formula; symmetry; system; functional; remark; result
Co₄Al₃Si₄; I4̄3m, #217; -; MS-B86bl; -; V/N 14.0 Å^3/atom
AlCuMn; P4/nmm, #129; -; SevenNet-0 (machine-learned potential); without LO-TO splitting; highest optical phonon frequency at Γ 445 cm-1
VZrGe; I4/mmm, #139; -; DFT-PBEsol; -; V/N 16.5 Å^3/atom
SnTi₂Sr₃O₉; P3̄m1, #164; uniaxial strain ε = -2.4% along [112̄0]; GW (G0W0 from r2SCAN); -; calculated band gap 4.38 eV
Sn₃Si₂C₃; Fmm2, #42; lattice fixed to that of Ge₃Si₂C₃; DFT-r2SCAN; -; average DOS within approximately ±0.2 eV of the Fermi level 0.073 states/eV per atom
Lu₄CS₂; Cmmm, #65; -; DFT-HSE06; -; average DOS within approximately ±0.2 eV of the Fermi level 0.319 states/eV per atom
SnHgCuAgSe₄; I4̄, #82; -; DFT-PBEsol; -; "Voigt–Reuss–Hill shear modulus 16.84 GPa; Hill-averaged Young's modulus 46.08 GPa; elastic constant C11 72.52 GPa; elastic constant C12 52.23 GPa; elastic constant C13 51.32 GPa; elastic constant C33 68.13 GPa"
AgCdIrH6; F-43m; -; DFT-PBEsol; -; ΔHf 0.00 eV per atom
stannic sulfide (SnS₂); Pa3̄, #205; -; OFR2; -; V/N 25.5 Å^3/atom
RhCoTa; C2/m, #12; -1.5% isotropic strain within the (001) plane; DFT-PBEsol; -; V/N 13.4 Å^3/atom
PbSn₃O₆; R3, #146; -; DFT-r2SCAN; doubtful; me* 2.79 m_e
V₃NbO₁₀; Pm, #6; -; OFR2; doubtful: it includes the strain energy of another functional's geometry; ΔHf -2.46 eV per atom
SrCaAuSb; F-43m; -; DFT-r2SCAN; without LO-TO splitting; highest optical phonon frequency at Γ 149 cm-1
NbSi₃CGe₃; Pmm2, #25; -; GFN1-xTB (tight binding); -; "average DOS within approximately ±0.2 eV of the Fermi level 1.084 states/eV per atom; Voigt–Reuss–Hill shear modulus 23.19 GPa; Hill-averaged Young's modulus 63.88 GPa; Poisson's ratio from the Hill-averaged bulk and shear moduli 0.377; isotropic aggregate VP 5.254 km s⁻¹; aggregate shear-wave velocity VS 2.332 km s⁻¹"
Co2Ni3Ru3; Immm; -; DFT-r2SCAN; -; V/N 11.8 Å^3/atom
Zn₃PbTeS₃; Pm, #6; -; r2SCAN50; -; V/N 24.2 Å^3/atom
GdCuOSe; P4/nmm; -; HLE17; -; magnetic moment per atom 1.75 μB/atom
gamma-MoC; P-6m2; -2% biaxial strain in the (0001) plane; DFT-r2SCAN; -; V/N 10.0 Å^3/atom
AgNa₃Cs₂F₆; C2, #5; -; DD-r2SCANH; -; calculated lowest direct band-gap energy E_dir 7.842 eV
hexagonal tungsten mononitride; P6̄m2, #187; shear strain of +0.75% between the [0001] and [11̄00] directions; DFT-r2SCAN; -; softest optical mode frequency at q = 0 (negative if unstable) 463.0 cm-1
M-fergusonite lutetium orthoniobate; -; +1% isotropic strain within the (001) plane; PET-MAD-S 1.6 (machine-learned potential); without LO-TO splitting; highest optical phonon frequency at Γ 754 cm-1
Mg2PbSiAs4; I-4; -; DFT-PBEsol; -; softest optical mode frequency at q = 0 (negative if unstable) 53.22 cm-1
AgCs₂F₅; P4/mmm, #123; -; PET-MAD-S 1.6 (machine-learned potential); -; "Voigt–Reuss–Hill shear modulus 8.83 GPa; Hill-averaged Young's modulus 23.01 GPa; elastic constant C11 30.00 GPa; elastic constant C12 6.38 GPa; elastic constant C13 17.45 GPa; elastic constant C33 43.64 GPa"
Nb₂NaLiS₆; Pmm2, #25; -; vdW-DF3-opt2; doubtful: the gap is so narrow that the bands may be inverted; directional harmonic mean hole mass ⟨1/mh*⟩⁻¹ 1.252 m_e
LiNa₂AsSe₄; I4̄, #82; -; DFT-r2SCAN; -; "density 3.575 g/cm³; nearest-neighbor distance averaged over all atoms 2.545 angstrom; lattice parameter a 7.200 angstrom; lattice parameter c 7.952 angstrom; avg. NN distance at the As site (4 neighbors) 2.329 angstrom"
YPSe4; P-1; at 1.5 GPa; rVV10; -; softest optical mode frequency at q = 0 (negative if unstable) 53.55 cm-1
In₄PSb₃; Amm2, #38; -; DFT-PBEsol; -; V/N 32.2 Å^3/atom
SiGe; P3̄m1, #164; -; vdW-DF-cx; -; V/N 22.0 Å^3/atom
GaIn₃Sb₄; P4̄m2, #115; -; HSEsol; -; me* 0.02 m_e
InMnGaF6; P312; +3% biaxial strain in the (0001) plane, other dimensions held; r2SCAN+rVV10; -; "highest spin moment of any atom 4.464 μ_B; elastic strain energy 11.62 meV per atom; direction-averaged in-plane stress σip (positive for tension) 3.659 GPa"
Sb₃Se₂; R3̄m, #166; -; DFT (LDA); -; average DOS within approximately ±0.2 eV of the Fermi level 0.620 states/eV per atom
CsRb2LaI6; R3; -; DFT-PBEsol; -; "softest optical mode frequency at q = 0 (negative if unstable) 20.96 cm-1; average electronic part of the relative permittivity 3.050; directionally averaged long-wavelength refractive index 1.746; optical anisotropy Δn (ne − no) 0.000"